Computed values

Q: What does r²SCAN give for Zn diffusion via vacancies in CHf (space group #225) (on C's site, paired with a vacancy of C) (remark: not checked against measurements)?
A: The solute-vacancy binding energy (positive if they attract) is 0.13 eV.

Task: estimate the optB86b-vdW on r2SCAN geometries result for Pt diffusion via vacancies in NNb (space group #187) (on Nb's site, paired with a vacancy of Nb) (remark: not checked against measurements).
Answer: solute-vacancy binding energy (positive if they attract) 0.92 eV

Q: What does PBEsol on r2SCAN geometries give for Al diffusion via vacancies in B₂Nb (space group #191) (on Nb's site, paired with a vacancy of Nb) (remark: not checked against measurements)?
A: The solute-vacancy binding energy (positive if they attract) is 0.05 eV.

Q: What does optB86b-vdW on r2SCAN geometries give for Bi migration by the vacancy mechanism in Ti2AlC (space group P63/mmc) (on Al's site, paired with a vacancy of Al) (remark: not checked against measurements)?
A: The solute-vacancy binding energy (positive if they attract) is 0.24 eV.

Q: What does r²SCAN give for Si diffusion via vacancies in NV (space group #187) (on V's site, paired with a vacancy of V) (remark: not checked against measurements; a structure wasn't relaxed in its final electronic state)?
A: The solute-vacancy binding energy (positive if they attract) is 0.93 eV.

Task: estimate the RPBE on r2SCAN geometries result for In diffusion via vacancies in AlRu (space group #221) (on Ru's site, paired with a vacancy of Ru) (remark: not checked against measurements).
Answer: solute-vacancy binding energy (positive if they attract) 0.22 eV

Task: estimate the r²SCAN result for Cd migration by the vacancy mechanism in ZrN (space group Fm-3m) (on Zr's site, paired with a vacancy of Zr) (remark: not checked against measurements).
Answer: solute-vacancy binding energy (positive if they attract) 0.03 eV

Q: What does r²SCAN give for Pd diffusion via vacancies in CNb (space group #225) (on C's site, paired with a vacancy of C) (remark: not checked against measurements)?
A: The solute-vacancy binding energy (positive if they attract) is -0.02 eV.

Q: What does RPBE on r2SCAN geometries give for Be diffusion via vacancies in Al₃Ru₂ (space group #139) (on Ru's site, paired with a vacancy of Ru) (remark: not checked against measurements)?
A: The solute-vacancy binding energy (positive if they attract) is 0.39 eV.

Q: What does RPBE on r2SCAN geometries give for Zn diffusion via vacancies in C₂SiTi₃ (space group #194) (on Si's site, paired with a vacancy of Si) (remark: not checked against measurements)?
A: The solute-vacancy binding energy (positive if they attract) is -0.02 eV.

Q: What does optB86b-vdW on r2SCAN geometries give for Mg diffusion via vacancies in NbSi₂ (space group #180) (on Si's site, paired with a vacancy of Si) (remark: not checked against measurements)?
A: The solute-vacancy binding energy (positive if they attract) is 0.13 eV.

Task: estimate the optB86b-vdW on r2SCAN geometries result for Y diffusion via vacancies in Si₂Ti (space group #63) (on Ti's site, paired with a vacancy of Ti, axes a < c < b) (remark: not checked against measurements).
Answer: solute-vacancy binding energy (positive if they attract) 0.09 eV

Task: estimate the RPBE on r2SCAN geometries result for Na diffusion via vacancies in AlIr (space group #221) (on Ir's site, paired with a vacancy of Ir) (remark: not checked against measurements).
Answer: solute-vacancy binding energy (positive if they attract) 0.01 eV

Q: What does r²SCAN give for Rh migration by the vacancy mechanism in WSi2 (space group I4/mmm) (on Si's site, paired with a vacancy of Si) (remark: not checked against measurements; may not be converged with the cell's size)?
A: The solute-vacancy binding energy (positive if they attract) is 0.35 eV.

Q: What does RPBE on r2SCAN geometries give for Zn migration by the vacancy mechanism in TaB2 (space group P6/mmm) (on Ta's site, paired with a vacancy of Ta) (remark: not checked against measurements)?
A: The solute-vacancy binding energy (positive if they attract) is 0.04 eV.